DFT results

Cu₂CdSnSe₂S₂ (Fmm2)
functional: r²SCAN
√⟨u_a²⟩ of Cu at 298 K: 0.131 Å
rms displacement of Cu along the b axis at 298 K: 0.142 Å
r.m.s. amplitude of thermal vibration of Cu along the c-axis at T = 298 K: 0.144 Å
√⟨u_a²⟩ of Cd at 298 K: 0.127 Å
rms displacement of Cd along the b axis at 298 K: 0.125 Å
r.m.s. amplitude of thermal vibration of Cd along the c-axis at T = 298 K: 0.132 Å

AuAsO2 (C2)
functional: r2SCAN+rVV10
√⟨u_a²⟩ of Au at 298 K: 0.093 Å
rms displacement of Au along the b axis at 298 K: 0.136 Å
r.m.s. amplitude of thermal vibration of Au along the c-axis at T = 298 K: 0.116 Å
√⟨u_a²⟩ of As at 298 K: 0.087 Å
rms displacement of As along the b axis at 298 K: 0.112 Å
r.m.s. amplitude of thermal vibration of As along the c-axis at T = 298 K: 0.126 Å

YAlSe3 (Cmc21)
functional: r2SCAN+rVV10
√⟨u_a²⟩ of Se at 298 K: 0.104 Å
rms displacement of Se along the b axis at 298 K: 0.123 Å
r.m.s. amplitude of thermal vibration of Se along the c-axis at T = 298 K: 0.110 Å

MgMn₂SnO₆ (R3)
functional: r2SCAN+U
r.m.s. amplitude of thermal vibration of O along the c-axis at T = 298 K: 0.076 Å
rms displacement of O perpendicular to c at 298 K: 0.072 Å

Ag₂SnTe₃ (Cmc2₁)
functional: r2SCAN+rVV10
√⟨u_a²⟩ of Ag at 298 K: 0.198 Å
rms displacement of Ag along the b axis at 298 K: 0.210 Å
r.m.s. amplitude of thermal vibration of Ag along the c-axis at T = 298 K: 0.204 Å
√⟨u_a²⟩ of Sn at 298 K: 0.134 Å
rms displacement of Sn along the b axis at 298 K: 0.133 Å
r.m.s. amplitude of thermal vibration of Sn along the c-axis at T = 298 K: 0.128 Å

CdAl2SeS3 (P1)
functional: r²SCAN
√⟨u_a²⟩ of Se at 298 K: 0.104 Å
rms displacement of Se along the b axis at 298 K: 0.103 Å
r.m.s. amplitude of thermal vibration of Se along the c-axis at T = 298 K: 0.114 Å
√⟨u_a²⟩ of S at 298 K: 0.105 Å
rms displacement of S along the b axis at 298 K: 0.105 Å
r.m.s. amplitude of thermal vibration of S along the c-axis at T = 298 K: 0.101 Å

tavorite iron fluorosulfate (C2/c)
functional: r2SCAN+U
√⟨u_a²⟩ of O at 298 K: 0.109 Å
rms displacement of O along the b axis at 298 K: 0.097 Å
r.m.s. amplitude of thermal vibration of O along the c-axis at T = 298 K: 0.108 Å
√⟨u_a²⟩ of F at 298 K: 0.119 Å
rms displacement of F along the b axis at 298 K: 0.109 Å
r.m.s. amplitude of thermal vibration of F along the c-axis at T = 298 K: 0.119 Å

Cu2HgSiTe2S2 (C2)
functional: r²SCAN
√⟨u_a²⟩ of S at 298 K: 0.095 Å
rms displacement of S along the b axis at 298 K: 0.101 Å
r.m.s. amplitude of thermal vibration of S along the c-axis at T = 298 K: 0.101 Å